1. Na2 Nb1 S4 V1 [P-6m2, #187], neutral S on the Na site (S_{Na}), 32-atom supercell, elemental reference states: DFT (r2SCAN) (remark: doubtful: the reference from which the result counts may be unsound) E_form 1.9 eV
2. C1 Ge1 Si8 [Cm, #8], neutral Si on the Ge site (Si_{Ge}), 60-atom supercell, elemental reference states: hybrid DFT (HSE06) (remark: doubtful: it includes the strain energy of another functional's geometry) E_form -0.1 eV
3. Cu1 La1 O1 Te1 [P4/nmm, #129], neutral O vacancy defect (Vac_{O}), 32-atom supercell, elemental reference states: SevenNet-0 (machine-learned potential) E_form 5.5 eV
4. As1 Cu1 Se2 [Pnma, #62], neutral native Se interstitial (Se_{i}), 32-atom supercell, elemental reference states: rVV10 E_form 1.3 eV
5. C1 N4 Nb3 Ti2 [P-6m2, #187], neutral Nb vacancy defect (Vac_{Nb}) (site 2 of 2), 40-atom supercell, elemental reference states: rev-vdW-DF2 (remark: doubtful: it includes the strain energy of another functional's geometry) E_form 3.8 eV
6. YbCoIn5 [P4/mmm], neutral Co vacancy, 28-atom cell, from the pure elements: hybrid DFT (HSE06) (remark: doubtful: it includes the strain energy of another functional's geometry) E_form -0.2 eV
7. As2 In8 P5 Sb1 [Amm2, #38], neutral In vacancy defect (Vac_{In}) (site 2 of 4), 32-atom supercell, elemental reference states: DFT (r2SCAN) (remark: doubtful) E_form 2.7 eV
8. Hf3 Se8 Ti1 [P-3m1, #164], neutral Hf vacancy defect (Vac_{Hf}) (site 2 of 2), 36-atom supercell, elemental reference states: r2SCAN+D3(BJ) E_form 8.2 eV
9. Al1 C2 Sb1 Zr4 [P-6m2, #187], neutral Sb vacancy defect (Vac_{Sb}), 32-atom supercell, elemental reference states: DFT (r2SCAN) E_form 1.9 eV
10. Pt4 S1 Se4 Te3 [Cm, #8], neutral Pt vacancy defect (Vac_{Pt}) (next to 5 Se and 1 Te), 24-atom supercell, elemental reference states: MACE-MPA-0 (machine-learned potential) (remark: doubtful: it includes the strain energy of another functional's geometry) E_form 2.2 eV
11. S1 Se4 Sr5 [I4/mmm, #139], neutral Se vacancy defect (Vac_{Se}) (site 2 of 2), 30-atom supercell, elemental reference states: hybrid DFT (HSE06) (remark: doubtful: it includes the strain energy of another functional's geometry) E_form 4.9 eV
12. Sc2Zn2Sn [P4/mbm], neutral Sc-on-Zn antisite, 30-atom cell, from the pure elements: DFT (r2SCAN) E_form 1.8 eV
13. La4PtSeS2 [P2/m], neutral S vacancy (site 2 of 2), 32-atom cell, from the pure elements: DFT (PBEsol) E_form 4.9 eV
14. Au1 Nb1 Rh1 [I4mm, #107], neutral Nb vacancy defect (Vac_{Nb}), 27-atom supercell, elemental reference states: DFT (r2SCAN) E_form 2.2 eV
15. Ge2 Hf1 O8 Ti1 [P2, #3], neutral O vacancy defect (Vac_{O}) (site 3 of 4), 24-atom supercell, elemental reference states: DFT (r2SCAN) E_form 4.2 eV
16. Sb3 Sc4 Te1 [Cmmm, #65], neutral Sb vacancy defect (Vac_{Sb}) (site 1 of 2), 32-atom supercell, elemental reference states: PET-MAD-S 1.6 (machine-learned potential) E_form 3.5 eV